When GeH(GeH3)2-H oxidation at the Ge-H bond (Ge cluster model, oxidant: HO2⁻, solvent: water) (no further explicit waters, etchant at 1 mol/L, one-step oxidation) is calculated with ωB97M-V/SMD//B3LYP-D4 (remark: this method missed its lab check; B3LYP-D4 and ωB97M-V disagree, so the saddle may be misplaced; probably too high, as this functional overestimates saddles with a long O-O bond; with so few waters the separated reactants lie too high, so the etchant seems too reactive; ωB97M-V's barriers for Ge and SiGe are far above those from measured etch rates), the largest free energy barrier at 25 °C measured from the reactants or any preceding minimum is 113.7 kJ mol⁻¹, the log10 of the Eyring rate constant per bond (s⁻¹) at 25 °C and 1 M etchant is -7.1 and the log_10 of the second-order transition-state theory rate constant per bond in M⁻¹ s⁻¹ (25 °C, dilute limit) is -7.1.

When gaseous PCl2(OtBu) (name: (tert-butoxy)dichlorophosphine) is calculated with ωB97X-D3(BJ), the zero-point vibrational energy (ZPVE) is 3.575 eV.

We ran r2SCAN+rVV10 on Gd- and Ta-codoped o-Hf0.5Zr0.5O2 (Pca2₁), Gd at 6.25% and Ta at 6.25% of the cation sublattice (stress-free, one quasi-random Hf14Zr14Gd2Ta2O64 cell, uniform polarization reversal through the tetragonal structure) (remark: not checked against measurements; probably an upper bound) and found that its polarisation switching barrier is 50.3 meV per formula unit.

When the dissociation step *Ti(CH3)2 → *Ti(CH3) + *CH3 on the (100) facet of TiN terminated by both N and Ti is calculated with harmonic transition-state theory on RPBE//rev-vdW-DF2, the log10 of the rate constant of the forward reaction in s⁻¹ at 200 °C is 1.1, the log10 of the rate constant of the forward reaction in s⁻¹ at 300 °C is 3.5, the log10 of the rate constant of the forward reaction in s⁻¹ at 400 °C is 5.2 and the log10 of the reverse rate constant in s⁻¹ at 300 °C, per site at unit coverages is 13.1.

When the Co-doped (11-23)[1-100] symmetric tilt grain boundary in hcp Ru (substituting for Ru, 3.63 solute atoms per nm²) is calculated with r2SCAN meta-GGA (remark: the solute changed the boundary's structure; the functionals differ on the solute's moment), the Co impurity moment is 1.77 Bohr magnetons.

We ran r2SCAN + a Boltzmann-Landauer line model on a polycrystalline C11b WSi2 interconnect line with no liner (trench twice as deep as wide, 295 K, diffuse walls, grains as long as the conductor is wide) (remark: not checked against measurements; some of the line model's inputs missed their lab checks; the grain boundaries' resistance may depend on the cell; the grain boundaries' resistance may not be converged; another form of a grain boundary would change it) and found that its resistivity added by grain-boundary scattering (10 nm wide trench) is 183 μΩ cm and its resistivity added by grain-boundary scattering (20 nm wide trench) is 91.4 μΩ cm.

When a Ga atom (bonded to 4 O; 3.86 Å from the defect) at interstitial H (charge -1; as a hydroxyl; nearest metals Ga at 2.4 Å, In at 2.6 Å, In at 2.7 Å, In at 3.2 Å and In at 3.2 Å) in amorphous In-Ga-Zn oxide (In:Ga:Zn = 2:2:1) is calculated with r2SCAN meta-GGA (remark: not checked against measurements; a learned potential made the glass; metals trap two of the electrons, and in HSE06 such forms are almost never as stable as charge +1; includes a lasting rearrangement of the glass; without the cell's charged background, about 0.2 eV higher per unit of positive charge; with the core hole its sign may differ), the initial-state Ga 1s core-level shift (CLS) from the mean Ga binding energy in the defect-free film is 0.15 eV and the initial-state ΔBE(Ga 1s) vs. the same atom without the defect is 0.02 eV.

We ran r2SCAN meta-GGA on an In atom (bonded to 5 O; 3.96 Å from the defect) at interstitial H (charge -1; as H on metal; nearest metals Zn at 1.6 Å, Zn at 1.9 Å, In at 2.7 Å, Zn at 2.9 Å and Zn at 2.9 Å) in amorphous indium zinc oxide with an atomic In:Zn ratio of 1:3 (remark: not checked against measurements; a learned potential made the glass; usually not the lowest form at this charge; includes a lasting rearrangement of the glass; without the cell's charged background, about 0.2 eV higher per unit of positive charge; with the core hole its sign may differ) and found that its initial-state In 1s core-level shift (CLS) from the mean In binding energy in the defect-free film is 0.49 eV and its initial-state ΔBE(In 1s) vs. the same atom without the defect is 0.06 eV.

We ran HSE06-D3(BJ)//r2SCAN+rVV10 on the reaction MoO2Cl2 → MoO2Cl* + Cl* at a full inhibitor layer of butanethiol (bound by BuSH + OH* → C4H9S* + H2O; 5.2 per nm²), less one molecule per cell, on amorphous InGaZnO4 with 6.9 OH per nm² (1.16 nm² cell) (remark: not checked against measurements; one patch of a glass that a learned potential made; the slab has a lower form; the top may be a constrained point on the way into the layer) and found that its TS energy relative to separated reactants is -0.58 eV.

When the gas-phase reaction Nb(NtBu)Me3 → Nb(NtBu)Me2 + Me is calculated with r2SCAN-D4//PBE0-D3(BJ) (remark: not checked against measurements), the bond strength as the dissociation enthalpy at T = 298 K is 287.8 kJ mol⁻¹.

We ran r2SCAN on r2SCAN+rVV10 geometries on a t-Hf0.5Zr0.5O2 (001) slab in vacuum (P42/nmc, 6 cation layers) (indexed on a 3.6 × 3.6 × 5.2 Å cell, Hf and Zr in alternate planes, with 1 HF taken up on each face per 26 Å² cell) (remark: not checked against measurements; the film left that phase as it relaxed, and what it became depends on the search) and found that its surface excess energy per unit area relative to the parent crystal and gaseous HF at 0 K, averaged over both sides is -0.135 J m-2, its E_rel w.r.t. monoclinic P21/c bulk and HF(g) at 0 K is 77.7 meV per cation and its E_ads per HF on the clean slab (negative if exothermic) is -2.499 eV.

When polar orthorhombic (Pca21) Hf0.5Zr0.5O2 with Sn on 12.5% of the cation sites (stress-free, one quasi-random Hf14Zr14Sn4O64 cell, uniform polarization reversal through the tetragonal structure) is calculated with r2SCAN+rVV10 (remark: not checked against measurements; the tetragonal structure is no minimum here, so the path may pass by others), the polarisation switching barrier is 57.1 meV per formula unit, the energy difference between the reversed and initial states at fixed dopant positions is 1.1 meV per formula unit and the half the switched polarization along c is 50.2 μC cm⁻².

We ran LC-ωPBE-D3(BJ)/SMD//B3LYP-D4 on the aqueous-phase reaction of HF with the cyclic silicon nitride cluster Si(NH2)2NH(SiH2NH)2 that breaks the Si–N bond of Si(NH2)2-NH (3 further explicit waters, etchant at 1 mol/L, associative path) (remark: this method missed its lab check; the change with temperature is unreliable; probably overstates the barrier, as another protonated group would leave first; ωB97M-V's Si-N barriers are far below those from measured etch rates) and found that its log10 of the Eyring rate constant per bond (s⁻¹) at 80 °C and 1 M etchant is 6.9.

We ran B2GP-PLYP-D3(BJ)//ωB97X-D3(BJ) on the gas-phase dissociative electron attachment e⁻ + InCl(AsH3) → In(AsH3)⁻ + Cl (remark: not checked against measurements) and found that its thermochemical reaction threshold ΔE(0 K) is 4.12 eV.

We ran optB88-vdW//r2SCAN+rVV10 on the reaction SiH4 → SiH3* + H* on bare Si0.5Ge0.5(100), with buckled dimers (p(2×2)) (1.22 nm² cell) (remark: r2SCAN+rVV10 missed its lab check on barriers; a lower path may exist; one random arrangement of the alloy) and found that its transition-state energy relative to the adsorbed state is 0.51 eV and its TS energy relative to separated reactants is 0.13 eV.

We ran ωB97M-V//ωB97X-D3(BJ) on gaseous HfI(NMe2)3 (name: tris(dimethylamido)iodohafnium) (remark: not checked against measurements) and found that its VIE is 8.11 eV and its adiabatic IE is 7.53 eV.

When an unsupported nanowire of diameter 1.85 nm with its axis along [100], made of IrAl (Pm-3m) (60 atoms per repeat, as Al30Ir30) is calculated with r2SCAN meta-GGA (remark: not checked against measurements), the per-atom excess energy E_exc vs. bulk (0 K) is 0.449 eV atom⁻¹ and the excess energy per unit nominal surface area at 0 K is 2.48 J m-2.

When a free-standing (112) film of 10 cation layers cut from tetragonal (P42/nmc) HfO2 (indexed on a 3.6 × 3.6 × 5.2 Å cell, bare) is calculated with r2SCAN on r2SCAN+rVV10 geometries (remark: not checked against measurements; the film left that phase as it relaxed, and what it became depends on the search), the surface excess energy per unit area relative to the parent crystal, averaged over both sides is 1.456 J m-2, the relative energy with the bulk monoclinic (P21/c) phase set to zero is 477.9 meV per cation and the abs. face-to-face vacuum-level offset is 0.01 eV.

We ran transition-state theory on optB88-vdW//r2SCAN+rVV10 on the reaction Hf(NEtMe)4 → C12H31HfN4* + H* (by C-H scission; Hf(NEtMe)4 = tetrakis(ethylmethylamido)hafnium) at a full inhibitor layer of butylphosphonic acid (bound by BuPO3H2 → PC4H10O3* + ½ H2; 5.4 per nm²), less one molecule per cell, on clean W(110) surface (1.48 nm² cell, gas at 10 Pa) (remark: not checked against measurements; a higher saddle may lie on the way; an unconfirmed saddle; assumes that the H is carried off; the reference layer relaxed to a lower form; with estimated vibrations) and found that its log10 of the site-normalized net reaction rate in s⁻¹ at 150 °C, with competing channels neglected is -27.1, its log10 of the site-normalized net reaction rate in s⁻¹ at 250 °C, with competing channels neglected is -23.3 and its log10 of the site-normalized net reaction rate in s⁻¹ at 350 °C, with competing channels neglected is -20.7.

When the reaction of [Ga(C3H4N2)(H2O)5]³⁺ with C3H4N2 in water to yield [Ga(C3H4N2)2(H2O)4]³⁺ and H2O (ligand, in any protonation state: pyrazole) is calculated with ωB97M-V/C-PCM//B3LYP-D4 with no outer waters (remark: the same calculation in ωB97M-V/SMD missed its lab check), the binding constant expressed as log10 K at 25 °C is 5.6.

We ran ωB97M-V/C-PCM//B3LYP-D4 on the aqueous cleavage of the Si-O bond of Si((CH2)3NH2)(OH)2-OSiH3 (a cluster model of a low-k film or a silane's monolayer) by HF2⁻ (3 further explicit waters, etchant at 1 mol/L, associative path) (remark: this method missed its lab check) and found that its ΔG(separated reactants → reactant complex) at 25 °C is 2.5 kJ mol⁻¹, its ΔG_TS1 relative to the sum of the isolated reactants (Si–F bond making, T = 25 °C) is 34.3 kJ mol⁻¹, its G_rel of the intermediate (adduct, 25 °C, separated reactants as reference) is 21.9 kJ mol⁻¹, its Gibbs free energy of TS2 (Si–O bond cleavage) relative to the separated reactants at 25 °C is 47.7 kJ mol⁻¹ and its ΔG(separated reactants → product complex) at 25 °C is 14.3 kJ mol⁻¹.

We ran r2SCAN on HSE06 geometries on a vacant Zr site (Va_Zr) in zirconium silicate (ZrSiO4) (I4_1/amd) (charge -3, spin 1/2, about Cs symmetry, nucleus: Si with 4 O at 1.58 to 1.66 Å, 3.24 Å from the atom with the most spin) (remark: this charge is never the stable one; the state is in doubt) and found that its N↑ − N↓ in the atom's Voronoi cell is -0.001 electrons.

We ran scalar-relativistic Hartree-Fock on an isolated pair of neutral Cl and Rh atoms (lowest electronic state found, relative to the separate atoms) (remark: not checked against measurements) and found that its V(r = 2 Å) is -1.162 eV.

When an O atom (neighbours Ga at 1.78 Å (which has 3 O), Zn at 1.90 Å (4 O), Zn at 1.97 Å (5 O); 2.91 Å from the defect) at an O vacancy (charge +1; the missing O was bonded to 1 Ga and 3 Zn; nearest metals Ga at 1.8 Å, Zn at 1.9 Å, Zn at 2.1 Å, Zn at 2.6 Å and Zn at 3.3 Å) in amorphous phase of In-Ga-Zn-O with 1:3:6 cation stoichiometry is calculated with LAK on r2SCAN geometries (remark: a learned potential made the glass; this form is never the stable one in HSE06), the s-like net spin within the atom's PAW radius is 0.005 electrons and the on-site p spin magnetisation within the PAW radius is 0.078 electrons.

We ran r2SCAN meta-GGA on an N dangling bond (backed by three Ga) near the interface of Si3N4 on the polar faces of GaN (0.9 Å into the GaN from interface 2, the N face, (000-1), of GaN against Si3N4, total charge 0, reaction: N• + H2 → N-H + H) (remark: one path at one site in one model; the released atom ends up bonded, not free; an end point may not be fully relaxed; not checked against measurements) and found that its initial-state energy relative to the isolated neutral dangling bond and gas-phase H2 is 0.10 eV, its energy of the transition state with respect to the neutral dangling bond plus free H2 is 0.36 eV, its final-state energy relative to the isolated neutral dangling bond and gas-phase H2 is -0.50 eV and its total-energy change from separated reactants to separated products is -0.16 eV.

We ran DFT (PBEsol) on Mo replacing Si at the coincidence heterointerface of the tetragonal polymorph of MoSi2, (110) face, and the Ta-terminated (0001) face of WC-prototype TaN (one antisite atom per 0.71 nm², matched at 4:9 surface cells, rotated by 0.1°, TaN strained by 2.8% and 2.5%) (remark: the same calculation in r2SCAN missed its lab check; an idealized interface, with no sites tried inside the TaN; the conductor would break within itself first) and found that its Rice–Wang cohesion change ΔW_sep per antisite atom on the TaN fracture surface (negative means embrittling, positive means strengthening) is 1.80 eV.

We ran PBEsol ΔSCF on r2SCAN+rVV10 geometries on a Ga atom (in C2H5Ga; bonded to C, and to 2 Ru and 2 Al of the surface) of reacted GaEt3 (split into C2H5Ga (on Al and Ru) and 2 × C2H5 (on Ru)) on bare RuAl(110) (coverage 1.00 per nm²) (remark: not checked against measurements; other products may be lower) and found that its core-level Ga 2p3/2 binding-energy shift (relative to Ga bonded to 3 C in gaseous GaEt3, after adding the adsorbate-free surface's work function) is -1.88 eV.

When Cl replacing O (Cl_O) in monoclinic zirconia (P2_1/c) (charge 0, spin 1/2, on the O site with 3 Zr at a mean 2.09 Å, about C1 symmetry, nucleus: Zr with 7 O at 2.06 to 2.28 Å, 3.12 Å from the atom with the most spin) is calculated with r2SCAN on HSE06 geometries (remark: not checked against measurements), the quadrupole interaction constant eQV_zz/h for zirconium-91 is -8.36 MHz.

When the F interstitial (F_i) in α-quartz germanium dioxide (P3_121) is calculated with r2SCAN with HSE06 band edges (remark: a lower state may be missing; the host's gap may be too narrow; the carriers probably lie mostly on the host's atoms), the transition level ε(0/+) measured from the VBM is 1.66 eV, the transition level ε(0/+) measured down from the CBM is 3.83 eV, the transition level ε(−/0) measured from the VBM is 2.25 eV and the transition level ε(−/0) measured down from the CBM is 3.23 eV.

When the gas-phase ion-pair formation e⁻ + SeH(NMe2) → Se(NMe2)⁺ + H⁻ + e⁻ is calculated with PBE0-D3(BJ)//ωB97X-D3(BJ) (remark: not checked against measurements), the thermochemical reaction threshold ΔE(0 K) is 9.83 eV.

When an O atom (neighbours Ga at 1.85 Å (which has 4 O), Ga at 1.89 Å (4 O), Zn at 1.98 Å (4 O)) in amorphous phase of In-Ga-Zn-O with 1:3:2 cation stoichiometry (defect-free, quenched sample 1) is calculated with r2SCAN ΔSCF (remark: not checked against measurements; a learned potential made the glass), the O 1s binding energy relative to the average for oxygen in the defect-free film is 0.11 eV.

When near-interfacial V_O in an amorphous Al2O3/InGaZnO4 bilayer, both layers amorphous (2.0 Å into the amorphous Al2O3 from interface 2, at a site bonded to 2 Al) is calculated with HSE06 hybrid DFT (remark: one site in one model; one charge is only metastable; not converged with the cell's size; a lower structure may be missing; this method missed its lab check; includes rebonding), the mass-weighted atomic displacement on charge capture or emission, ΔQ (+2/0) is 18.3 amu^½ Å.